Relaxed structures from a DFT study of these cases:
- an O vacancy with added 2 H near the interface of SiO2 on Si(001) (model 3)
- an O vacancy near the interface of SiO2 on Si(001) (model 3)

They can include metastable forms and reference structures, such as a clean host or a free molecule. Learned potentials proposed many of the starting structures, and made any amorphous part.

A periodic cell (H8O68Si133), relaxed in r2SCAN:
209
Lattice="10.8886 0 0 0 10.8886 0 0.5359 0.1607 30.0152" pbc="T T T"
O 2.817 8.191 0.145
O 8.325 2.706 0.24
Si 4.403 4.109 0.632
Si 1.661 7.102 0.601
Si 3.936 9.314 0.62
Si 1.29 1.284 0.71
Si 9.143 9.099 0.739
Si 7.253 1.565 0.769
Si 9.44 3.775 0.827
Si 7.457 7.378 0.76
Si 2.823 5.412 1.844
Si 5.583 8.209 1.936
Si 2.837 0.035 1.961
Si 8.33 5.52 1.958
Si 0.096 8.209 1.962
Si 5.681 2.773 2.052
Si 8.305 10.845 2.09
Si 0.052 2.619 2.17
Si 4.234 1.384 3.321
Si 1.496 4.087 3.317
Si 4.228 6.762 3.256
Si 1.463 9.569 3.338
Si 6.993 4.165 3.39
Si 9.721 6.79 3.369
Si 6.847 9.565 3.403
Si 9.639 1.266 3.511
Si 2.86 8.154 4.627
Si 2.864 2.737 4.685
Si 0.169 5.434 4.729
Si 5.569 5.469 4.714
Si 8.287 8.166 4.683
Si 5.538 0.041 4.758
Si 8.301 2.739 4.75
Si 0.154 10.847 4.809
Si 1.512 1.375 6.086
Si 6.923 1.394 6.1
Si 4.224 4.09 6.064
Si 9.689 4.075 6.092
Si 1.527 6.816 6.056
Si 6.938 6.822 6.076
Si 4.181 9.517 6.055
Si 9.639 9.494 6.1
Si 8.305 5.44 7.422
Si 2.876 5.455 7.426
Si 0.138 8.145 7.429
Si 5.566 8.186 7.429
Si 2.847 10.883 7.435
Si 8.294 10.9 7.436
Si 0.147 2.716 7.457
Si 5.572 2.744 7.451
Si 4.212 1.365 8.781
Si 9.655 1.359 8.818
Si 1.527 4.08 8.786
Si 6.952 4.092 8.807
Si 4.224 6.814 8.806
Si 9.675 6.783 8.785
Si 1.477 9.525 8.795
Si 6.92 9.554 8.793
Si 11.052 5.423 10.13
Si 8.293 8.16 10.102
Si 2.881 2.723 10.157
Si 8.294 2.724 10.187
Si 5.597 5.454 10.162
Si 2.847 8.178 10.158
Si 5.558 10.922 10.156
Si 11.016 10.879 10.169
Si 1.524 1.35 11.506
Si 4.253 4.08 11.527
Si 9.716 4.078 11.508
Si 1.503 6.778 11.507
Si 6.962 6.824 11.507
Si 9.623 9.498 11.485
Si 4.203 9.561 11.512
Si 6.88 1.394 11.554
Si 8.363 5.466 12.832
Si 10.962 8.098 12.825
Si 5.581 8.203 12.835
Si 8.217 10.834 12.818
Si 11.073 2.703 12.861
Si 2.912 5.449 12.87
Si 2.858 10.902 12.915
Si 5.561 2.773 12.994
Si 9.616 1.3 14.071
Si 1.445 9.434 14.127
Si 1.555 4.093 14.222
Si 4.272 6.855 14.221
Si 7.045 4.19 14.255
Si 9.635 6.803 14.297
Si 6.878 9.525 14.275
Si 4.155 1.389 14.366
Si 10.903 10.747 15.397
Si 8.378 2.677 15.502
Si 2.813 8.153 15.522
Si 11.06 5.415 15.56
Si 5.82 5.741 15.609
Si 2.984 2.968 15.748
Si 8.247 8.177 15.655
Si 5.568 10.919 15.686
O 1.058 0.905 16.117
H 5.821 2.828 16.169
Si 4.889 3.929 16.588
Si 10.085 3.665 16.761
Si 7.269 1.172 16.94
Si 1.706 6.589 16.877
Si 4.003 9.615 16.889
Si 9.401 9.749 16.908
Si 0.79 2.036 17.25
O 2.288 2.685 17.252
Si 6.907 7.088 17.281
H 2.746 5.634 17.357
O 8.351 10.91 17.405
H 3.082 10.53 17.621
H 9.672 4.069 18.115
O 5.099 3.964 18.218
O 1.039 7.271 18.207
O 6.865 1.957 18.325
O 9.943 9.019 18.277
Si 5.366 8.515 18.392
O 11.182 1.228 18.56
Si 6.391 3.355 18.992
O 7.616 4.425 19.022
O 9.557 6.45 18.989
Si 10.592 7.706 18.985
Si 7.992 6.009 19.18
O 5.974 9.798 19.249
O 4.735 7.502 19.532
Si 10.916 1.232 20.15
O 9.328 1.169 20.516
O 5.887 3.075 20.481
O 11.031 8.133 20.481
O 0.675 2.594 20.694
Si 5.654 10.376 20.737
O 4.665 0.763 20.803
O 7.712 6.345 20.76
O 0.705 10.772 20.761
O 3.271 2.943 21.047
Si 4.545 7.647 21.142
Si 4.724 2.309 21.292
O 1.595 4.949 21.406
Si 10.944 9.442 21.428
O 7.045 10.859 21.373
O 3.017 7.26 21.496
Si 8.594 0.252 21.645
Si 1.791 3.332 21.587
O 4.927 9.172 21.554
O 9.37 9.722 21.704
O 5.488 6.644 21.979
Si 6.989 6.1 22.197
Si 2.32 6.062 22.33
O 6.978 4.54 22.659
O 5.199 2.495 22.834
O 0.814 9.165 22.819
O 8.72 1 23.064
O 1.523 2.82 23.092
O 3.467 5.241 23.125
O 1.327 6.674 23.441
O 7.666 6.961 23.391
Si 6.199 3.494 23.637
H 1.98 3.229 23.835
Si 0.654 8.043 23.971
O 9.997 7.737 24.226
Si 8.084 1.212 24.525
O 7.205 2.572 24.502
O 5.337 4.376 24.686
Si 3.912 5.123 24.662
Si 8.57 7.212 24.709
O 7.185 10.796 24.923
O 2.744 4.203 25.319
O 4.027 6.581 25.336
O 1.322 8.561 25.33
O 9.32 1.419 25.546
O 8.726 5.807 25.517
O 7.96 8.36 25.686
O 5.44 8.824 25.727
H 2.795 10.567 25.807
Si 6.886 9.55 25.927
O 0.755 2.686 26.168
Si 4.538 7.662 26.43
Si 2.13 9.422 26.436
Si 2.034 3.561 26.62
Si 10.155 2.231 26.658
O 9.353 3.606 26.994
Si 8.969 5.186 26.994
O 3.25 8.409 27.069
O 3.119 2.608 27.339
O 5.29 4.147 27.423
O 6.935 10.177 27.427
O 5.395 6.828 27.536
O 1.636 4.781 27.593
O 1.102 9.973 27.561
O 5.378 1.44 27.736
O 10.184 6.027 27.693
O 7.601 5.362 27.83
O 10.355 1.197 27.897
Si 4.571 2.811 28.016
Si 6.019 5.441 28.101
Si 6.155 0.226 28.491
Si 0.579 5.527 28.556
Si 11.023 10.768 28.583
O 9.914 9.737 29.176
O 1.375 6.729 29.287
H 7.706 7.302 29.341
O 5.098 10.184 29.294
O 7.214 0.922 29.484
O 4.417 3.103 29.604
O 10.914 4.444 29.61
H 2.342 2.372 29.715
O 5.763 5.353 29.707
O 0.949 0.326 29.903

A periodic cell (H8O68Si133, charge +2), relaxed in r2SCAN:
209
Lattice="10.8886 0 0 0 10.8886 0 0.5359 0.1607 30.0152" pbc="T T T"
O 2.819 8.195 0.146
O 8.337 2.702 0.242
Si 4.404 4.107 0.59
Si 1.66 7.103 0.563
Si 3.942 9.318 0.59
Si 1.284 1.273 0.665
Si 7.258 1.56 0.734
Si 7.449 7.367 0.724
Si 9.136 9.093 0.697
Si 9.453 3.777 0.801
Si 2.829 5.413 1.834
Si 2.836 0.039 1.945
Si 8.325 5.521 1.948
Si 0.089 8.212 1.948
Si 5.587 8.204 1.921
Si 5.678 2.769 2.034
Si 8.312 10.838 2.079
Si 0.074 2.62 2.151
Si 4.227 6.765 3.23
Si 4.235 1.382 3.297
Si 1.501 4.091 3.297
Si 9.72 6.791 3.348
Si 1.464 9.569 3.307
Si 6.988 4.162 3.361
Si 6.85 9.562 3.381
Si 9.644 1.273 3.476
Si 2.86 8.156 4.625
Si 5.539 0.042 4.748
Si 2.867 2.737 4.68
Si 8.301 2.742 4.743
Si 0.17 5.436 4.721
Si 5.568 5.475 4.707
Si 8.288 8.165 4.682
Si 0.153 10.845 4.799
Si 4.228 4.091 6.046
Si 1.528 6.814 6.042
Si 4.186 9.518 6.039
Si 1.512 1.372 6.066
Si 6.926 1.39 6.081
Si 9.691 4.077 6.075
Si 6.939 6.82 6.063
Si 9.642 9.495 6.086
Si 8.309 5.439 7.426
Si 2.878 5.455 7.431
Si 0.144 8.145 7.433
Si 5.566 8.185 7.431
Si 2.849 10.882 7.437
Si 8.294 10.9 7.44
Si 0.148 2.715 7.458
Si 5.576 2.746 7.45
Si 4.215 1.366 8.77
Si 9.659 1.357 8.81
Si 1.532 4.075 8.778
Si 6.956 4.09 8.8
Si 4.228 6.812 8.801
Si 9.679 6.783 8.779
Si 1.484 9.523 8.789
Si 6.923 9.55 8.786
Si 11.056 5.423 10.142
Si 8.295 8.158 10.112
Si 2.885 2.722 10.169
Si 8.298 2.722 10.196
Si 5.601 5.452 10.173
Si 2.852 8.176 10.174
Si 5.56 10.923 10.162
Si 11.02 10.877 10.178
Si 1.53 1.345 11.505
Si 4.26 4.076 11.53
Si 9.719 4.074 11.508
Si 1.511 6.772 11.513
Si 6.966 6.821 11.51
Si 9.629 9.494 11.486
Si 4.21 9.561 11.514
Si 6.883 1.393 11.552
Si 10.966 8.094 12.84
Si 8.22 10.831 12.826
Si 11.077 2.699 12.878
Si 2.919 5.443 12.889
Si 8.366 5.461 12.85
Si 5.587 8.203 12.853
Si 2.862 10.901 12.934
Si 5.568 2.769 13.009
Si 9.618 1.294 14.073
Si 1.456 9.426 14.134
Si 1.56 4.085 14.232
Si 4.281 6.849 14.232
Si 7.053 4.181 14.269
Si 9.643 6.796 14.309
Si 6.887 9.525 14.285
Si 4.166 1.385 14.374
Si 10.909 10.742 15.41
Si 8.391 2.669 15.523
Si 2.82 8.146 15.54
Si 11.069 5.408 15.581
Si 5.832 5.742 15.627
Si 8.255 8.173 15.672
Si 5.576 10.914 15.703
Si 2.992 2.966 15.769
O 1.06 0.925 16.091
H 5.827 2.823 16.164
Si 4.903 3.922 16.605
Si 10.093 3.662 16.782
Si 1.717 6.582 16.902
Si 4.01 9.613 16.898
Si 9.414 9.743 16.932
Si 7.277 1.165 16.961
Si 0.796 2.024 17.263
O 2.294 2.677 17.26
Si 6.92 7.083 17.297
H 2.761 5.624 17.363
O 8.359 10.902 17.41
H 3.083 10.531 17.619
H 9.678 4.067 18.134
O 5.114 3.96 18.226
O 1.05 7.265 18.222
O 6.87 1.954 18.331
O 9.957 9.007 18.285
Si 5.374 8.517 18.409
O 11.183 1.189 18.546
Si 6.402 3.35 19.012
O 7.629 4.419 19.017
O 9.566 6.442 18.988
Si 10.604 7.698 19.009
Si 8.007 5.998 19.198
O 5.974 9.808 19.244
O 4.743 7.497 19.53
Si 10.927 1.22 20.147
O 9.339 1.162 20.508
O 5.898 3.072 20.494
O 11.037 8.129 20.499
O 0.692 2.594 20.647
Si 5.66 10.378 20.745
O 4.671 0.763 20.806
O 7.718 6.34 20.764
O 0.719 10.767 20.763
O 3.28 2.947 21.037
Si 4.547 7.643 21.146
Si 4.725 2.307 21.301
O 1.597 4.951 21.383
Si 10.957 9.444 21.444
O 7.057 10.855 21.367
O 3.017 7.26 21.486
O 4.937 9.166 21.549
Si 8.604 0.254 21.646
Si 1.793 3.334 21.563
O 9.383 9.727 21.716
O 5.489 6.634 21.972
Si 6.989 6.093 22.202
Si 2.319 6.058 22.315
O 6.983 4.534 22.661
O 5.196 2.494 22.843
O 0.829 9.165 22.833
O 8.723 1.016 23.057
O 1.505 2.816 23.062
O 3.47 5.236 23.106
O 1.333 6.665 23.434
O 7.661 6.964 23.389
Si 6.201 3.493 23.64
H 1.971 3.213 23.805
Si 0.662 8.031 23.971
O 10.003 7.725 24.219
Si 8.083 1.213 24.517
O 7.203 2.571 24.512
Si 3.913 5.123 24.643
O 5.34 4.383 24.686
Si 8.575 7.207 24.698
O 7.188 10.791 24.908
O 2.745 4.2 25.301
O 4.019 6.579 25.327
O 1.318 8.537 25.344
O 8.724 5.798 25.507
O 9.313 1.408 25.55
O 7.97 8.352 25.683
O 5.446 8.819 25.707
H 2.787 10.563 25.786
Si 6.893 9.541 25.902
O 0.756 2.677 26.151
Si 4.541 7.662 26.409
Si 2.137 9.415 26.423
Si 10.157 2.228 26.643
Si 2.035 3.554 26.592
O 9.364 3.603 27
Si 8.969 5.18 26.977
O 3.265 8.416 27.067
O 3.117 2.602 27.324
O 5.293 4.144 27.415
O 6.941 10.166 27.411
O 5.399 6.83 27.523
O 1.639 4.769 27.579
O 1.124 9.969 27.569
O 5.384 1.441 27.725
O 10.18 6.029 27.686
O 7.609 5.356 27.831
O 10.366 1.203 27.898
Si 4.568 2.809 27.988
Si 6.023 5.443 28.073
Si 6.162 0.222 28.456
Si 0.584 5.528 28.522
Si 11.024 10.764 28.559
O 9.905 9.729 29.148
O 1.382 6.731 29.262
H 7.69 7.291 29.31
O 5.107 10.191 29.284
O 7.222 0.914 29.465
O 4.407 3.097 29.587
O 10.93 4.462 29.61
H 2.328 2.345 29.655
O 5.766 5.356 29.691
O 0.917 0.304 29.919

A periodic cell (H8O68Si133), relaxed in r2SCAN:
209
Lattice="10.8886 0 0 0 10.8886 0 0.5359 0.1607 30.0152" pbc="T T T"
O 8.33 2.713 0.242
O 2.819 8.199 0.158
Si 4.401 4.1 0.63
Si 1.663 7.103 0.602
Si 3.931 9.324 0.647
Si 1.299 1.293 0.71
Si 7.26 1.568 0.766
Si 9.443 3.787 0.827
Si 7.462 7.393 0.777
Si 9.154 9.108 0.757
Si 2.832 5.419 1.85
Si 2.841 0.054 1.982
Si 8.342 5.535 1.97
Si 0.109 8.219 1.973
Si 5.591 8.228 1.955
Si 5.693 2.781 2.053
Si 8.317 10.862 2.101
Si 0.06 2.634 2.171
Si 4.25 1.407 3.337
Si 1.506 4.103 3.33
Si 4.236 6.778 3.267
Si 7.002 4.18 3.395
Si 9.733 6.808 3.383
Si 1.47 9.587 3.352
Si 6.86 9.587 3.421
Si 9.649 1.289 3.523
Si 2.876 8.184 4.641
Si 2.89 2.769 4.703
Si 0.189 5.465 4.746
Si 5.587 5.493 4.722
Si 8.308 8.194 4.701
Si 5.561 0.072 4.778
Si 8.319 2.768 4.763
Si 0.171 10.875 4.822
Si 1.543 1.4 6.094
Si 6.948 1.429 6.124
Si 4.246 4.134 6.092
Si 9.709 4.107 6.106
Si 6.957 6.847 6.086
Si 1.545 6.857 6.077
Si 4.201 9.549 6.072
Si 9.663 9.526 6.122
Si 8.329 5.477 7.44
Si 5.594 8.221 7.436
Si 8.333 0.054 7.46
Si 0.194 2.76 7.457
Si 5.601 2.788 7.476
Si 2.907 5.52 7.454
Si 0.167 8.191 7.463
Si 2.875 10.918 7.462
Si 4.234 1.414 8.805
Si 9.725 1.405 8.824
Si 1.56 4.135 8.794
Si 6.984 4.137 8.839
Si 9.698 6.822 8.807
Si 4.251 6.89 8.849
Si 1.511 9.57 8.842
Si 6.949 9.587 8.796
Si 0.197 5.468 10.148
Si 8.32 8.207 10.121
Si 0.19 0.064 10.218
Si 5.597 0.073 10.152
Si 2.917 2.8 10.178
Si 8.379 2.773 10.184
Si 5.619 5.512 10.187
Si 2.885 8.255 10.242
Si 6.98 1.407 11.497
Si 9.774 4.123 11.549
Si 1.542 6.788 11.546
Si 6.979 6.88 11.532
Si 9.668 9.549 11.486
Si 1.578 1.465 11.568
Si 4.291 4.138 11.568
Si 4.239 9.7 11.594
Si 8.411 5.524 12.838
Si 11.024 8.171 12.814
Si 8.262 10.865 12.833
Si 5.738 2.829 12.897
Si 5.588 8.264 12.859
Si 2.983 0.279 13.032
Si 11.107 2.767 12.967
Si 2.907 5.443 12.965
Si 1.514 9.607 14.019
Si 9.619 1.347 14.12
Si 4.242 6.928 14.226
Si 7.108 4.216 14.251
Si 9.649 6.887 14.267
Si 6.9 9.57 14.289
Si 1.568 4.115 14.426
Si 4.48 1.705 14.512
Si 10.892 10.708 15.354
Si 5.665 5.592 15.542
Si 2.804 8.362 15.461
Si 8.389 2.707 15.587
Si 11.028 5.533 15.578
Si 8.161 8.096 15.633
Si 5.666 0.096 15.748
O 1.013 0.758 16.246
Si 4.593 3.638 16.209
Si 2.411 3.7 16.746
Si 10.145 3.688 16.786
Si 1.735 6.787 16.786
Si 9.434 9.591 16.833
Si 4.049 9.703 16.896
Si 7.405 1.085 17.046
H 3.05 6.118 17.037
Si 6.807 6.945 17.222
Si 0.667 1.855 17.372
O 8.46 10.783 17.372
O 5.54 3.328 17.506
H 1.666 4.666 17.587
O 2.171 2.376 17.715
H 3.176 10.608 17.692
H 9.787 4.041 18.173
O 10.046 8.895 18.183
O 1.121 7.156 18.26
Si 5.353 8.45 18.35
O 7.175 1.74 18.542
O 10.813 1.107 18.588
Si 6.483 3.181 18.802
O 7.591 4.359 18.948
O 9.537 6.378 18.929
Si 10.623 7.594 18.956
Si 7.966 5.944 19.11
O 6.05 9.658 19.258
O 4.641 7.455 19.462
O 5.569 3.2 20.119
Si 10.721 1.146 20.194
O 10.998 8.029 20.466
O 4.696 0.751 20.577
O 9.165 1.082 20.644
O 0.525 2.511 20.68
O 7.664 6.312 20.68
Si 5.603 10.307 20.687
O 0.57 10.698 20.758
O 3.119 2.807 20.991
Si 4.633 2.292 21.076
Si 4.44 7.614 21.07
O 1.504 4.857 21.401
O 2.933 7.161 21.428
Si 10.858 9.337 21.404
O 4.729 9.168 21.453
O 6.925 10.722 21.504
Si 1.665 3.233 21.562
O 9.266 9.547 21.649
Si 8.492 10.965 21.724
O 5.445 6.677 21.916
Si 6.935 6.092 22.118
Si 2.251 5.982 22.296
O 6.91 4.52 22.533
O 5.222 2.462 22.578
O 0.741 9.095 22.795
O 1.418 2.732 23.075
O 3.424 5.183 23.075
O 8.739 0.728 23.169
O 7.617 6.903 23.348
O 1.288 6.613 23.425
Si 6.16 3.43 23.48
H 1.876 3.153 23.81
Si 0.599 7.978 23.951
O 9.943 7.668 24.201
O 7.186 2.509 24.318
Si 8.034 1.151 24.544
O 5.277 4.232 24.578
Si 3.888 5.045 24.607
Si 8.505 7.171 24.676
O 7.071 10.808 25.006
O 2.706 4.163 25.289
O 4.064 6.493 25.295
O 1.254 8.514 25.311
O 8.665 5.785 25.518
O 9.235 1.438 25.587
O 7.898 8.341 25.632
O 5.379 8.79 25.742
H 2.786 10.477 25.781
Si 6.822 9.514 25.953
O 0.73 2.666 26.174
Si 4.5 7.592 26.408
Si 2.088 9.353 26.414
Si 2.017 3.542 26.612
Si 10.126 2.226 26.673
O 9.346 3.611 27.015
Si 8.958 5.189 26.998
O 3.181 8.299 27.031
O 3.12 2.604 27.33
O 5.312 4.122 27.406
O 5.369 6.795 27.528
O 1.086 9.944 27.544
O 6.903 10.104 27.468
O 1.63 4.772 27.578
O 5.382 1.42 27.729
O 10.188 6.034 27.668
O 10.345 1.18 27.898
O 7.604 5.373 27.855
Si 4.577 2.795 28.005
Si 6.016 5.423 28.1
Si 6.15 0.21 28.504
Si 0.579 5.531 28.542
Si 11.033 10.757 28.579
O 9.928 9.737 29.194
O 1.381 6.725 29.284
O 5.077 10.206 29.324
H 7.706 7.318 29.359
O 7.22 0.918 29.482
O 4.428 3.094 29.593
O 10.904 4.455 29.599
H 2.35 2.398 29.731
O 5.754 5.345 29.704
O 0.987 0.331 29.876

A periodic cell (H8O68Si133, charge +1, net moment 1 μB), relaxed in r2SCAN:
209
Lattice="10.8886 0 0 0 10.8886 0 0.5359 0.1607 30.0152" pbc="T T T"
O 2.802 8.189 0.161
O 8.315 2.696 0.252
Si 4.388 4.096 0.615
Si 1.648 7.093 0.595
Si 3.921 9.313 0.623
Si 1.274 1.277 0.701
Si 9.128 9.092 0.731
Si 7.24 1.554 0.762
Si 9.43 3.77 0.824
Si 7.437 7.37 0.758
Si 2.814 5.404 1.852
Si 5.569 8.204 1.947
Si 2.818 0.033 1.973
Si 8.31 5.514 1.968
Si 0.078 8.202 1.969
Si 5.662 2.763 2.055
Si 8.293 10.836 2.1
Si 0.044 2.614 2.176
Si 4.216 1.382 3.329
Si 1.48 4.086 3.323
Si 4.209 6.761 3.26
Si 1.444 9.565 3.34
Si 6.968 4.159 3.391
Si 9.701 6.786 3.374
Si 6.832 9.562 3.411
Si 9.621 1.268 3.512
Si 2.84 8.153 4.647
Si 2.847 2.737 4.704
Si 0.151 5.433 4.744
Si 5.548 5.47 4.731
Si 8.27 8.163 4.703
Si 5.522 0.041 4.774
Si 8.279 2.738 4.768
Si 0.134 10.844 4.823
Si 1.492 1.373 6.096
Si 6.904 1.392 6.118
Si 4.201 4.096 6.082
Si 9.669 4.077 6.103
Si 1.504 6.817 6.071
Si 6.918 6.821 6.09
Si 4.163 9.519 6.069
Si 9.622 9.494 6.116
Si 8.287 5.441 7.448
Si 11.015 2.716 7.479
Si 5.553 2.751 7.476
Si 2.848 5.46 7.459
Si 11.01 8.147 7.46
Si 5.546 8.186 7.452
Si 2.83 10.886 7.461
Si 8.277 10.897 7.467
Si 4.189 1.376 8.803
Si 9.641 1.359 8.84
Si 1.494 4.082 8.813
Si 6.933 4.096 8.832
Si 4.201 6.823 8.83
Si 9.652 6.787 8.81
Si 1.462 9.53 8.82
Si 6.899 9.55 8.818
Si 8.268 8.154 10.145
Si 2.857 2.735 10.194
Si 8.277 2.722 10.218
Si 11.013 5.422 10.174
Si 5.57 5.459 10.193
Si 2.835 8.193 10.201
Si 5.543 10.934 10.179
Si 11.006 10.886 10.207
Si 1.509 1.367 11.547
Si 1.49 6.772 11.524
Si 6.925 6.821 11.549
Si 9.603 9.505 11.508
Si 4.192 9.595 11.547
Si 6.862 1.397 11.583
Si 4.234 4.087 11.563
Si 9.669 4.076 11.559
Si 10.947 8.095 12.83
Si 11.053 2.716 12.914
Si 8.269 5.42 12.903
Si 2.897 5.46 12.913
Si 5.568 8.238 12.874
Si 8.204 10.844 12.856
Si 5.543 2.772 13.035
Si 2.872 10.956 12.974
Si 9.579 1.322 14.118
Si 1.442 9.458 14.094
Si 4.247 6.9 14.242
Si 1.564 4.084 14.27
Si 9.595 6.778 14.26
Si 6.874 9.544 14.328
Si 6.946 4.155 14.388
Si 4.192 1.434 14.47
Si 10.91 10.743 15.375
Si 10.998 5.407 15.53
Si 2.782 8.212 15.527
Si 8.332 2.647 15.611
Si 8.259 8.136 15.641
Si 5.719 5.769 15.689
Si 5.589 10.932 15.794
Si 3.027 3.028 15.86
O 1.068 0.877 16.119
Si 10.093 3.654 16.775
Si 1.64 6.61 16.789
Si 4.006 9.602 16.938
Si 9.498 9.636 16.867
Si 4.532 4.36 17.014
H 2.687 5.59 17.022
Si 7.37 1.058 17.092
Si 0.778 1.997 17.257
O 2.277 2.63 17.313
Si 6.95 7.061 17.281
O 8.431 10.749 17.395
O 5.773 3.385 17.5
H 3.108 10.498 17.721
H 9.767 4.069 18.148
O 10.104 8.911 18.2
H 3.97 4.869 18.286
O 1.131 7.103 18.262
Si 5.415 8.479 18.393
O 11.119 1.2 18.551
O 7.228 1.724 18.594
Si 6.61 3.197 18.867
O 9.599 6.405 19.011
Si 10.681 7.618 18.994
O 7.715 4.372 19.06
Si 8.034 5.97 19.182
O 6.045 9.759 19.233
O 4.772 7.473 19.529
Si 10.873 1.213 20.148
O 5.648 3.225 20.147
O 9.296 1.134 20.539
O 11.101 8.096 20.475
O 4.709 0.802 20.616
O 0.602 2.597 20.673
O 7.692 6.371 20.728
Si 5.656 10.385 20.687
O 0.686 10.76 20.747
O 3.183 2.899 20.985
Si 4.68 2.348 21.101
Si 4.534 7.667 21.13
O 1.564 4.949 21.386
Si 10.943 9.414 21.401
O 7.016 10.835 21.413
O 3.012 7.246 21.463
O 4.851 9.221 21.489
Si 8.582 0.177 21.643
Si 1.73 3.327 21.559
O 9.348 9.639 21.613
O 5.497 6.718 22.008
Si 6.989 6.13 22.174
Si 2.307 6.057 22.303
O 5.255 2.513 22.608
O 6.967 4.557 22.584
O 0.779 9.169 22.815
O 8.776 0.854 23.089
O 1.474 2.82 23.067
O 3.455 5.226 23.089
O 1.334 6.682 23.425
O 7.697 6.95 23.377
Si 6.197 3.468 23.516
H 1.931 3.234 23.807
Si 0.656 8.044 23.965
O 10.011 7.719 24.264
O 7.202 2.526 24.36
Si 8.076 1.171 24.498
O 5.308 4.276 24.605
Si 3.912 5.08 24.62
Si 8.573 7.2 24.711
O 7.15 10.79 24.941
O 2.728 4.19 25.296
O 4.07 6.523 25.319
O 1.342 8.578 25.309
O 8.707 5.794 25.525
O 9.277 1.428 25.551
O 7.949 8.348 25.68
O 5.425 8.8 25.722
Si 6.867 9.53 25.926
H 2.831 10.556 25.862
O 0.744 2.67 26.152
Si 4.538 7.622 26.413
Si 2.143 9.399 26.443
Si 10.143 2.22 26.648
Si 2.023 3.548 26.598
O 9.358 3.599 27.01
Si 8.964 5.175 26.997
O 3.24 8.35 27.059
O 3.113 2.6 27.323
O 5.294 4.132 27.411
O 6.915 10.145 27.436
O 5.399 6.813 27.536
O 1.625 4.76 27.585
O 1.109 9.937 27.576
O 5.372 1.428 27.733
O 10.178 6.023 27.695
O 10.356 1.175 27.882
O 7.605 5.345 27.851
Si 4.563 2.801 27.997
Si 6.019 5.425 28.095
Si 6.143 0.211 28.484
Si 0.575 5.514 28.545
Si 11.021 10.75 28.572
O 9.905 9.728 29.176
O 1.375 6.712 29.285
H 7.679 7.293 29.343
O 5.08 10.188 29.306
O 7.204 0.907 29.485
O 4.402 3.094 29.59
O 10.907 4.444 29.617
H 2.329 2.37 29.714
O 5.753 5.34 29.705
O 0.934 0.317 29.904
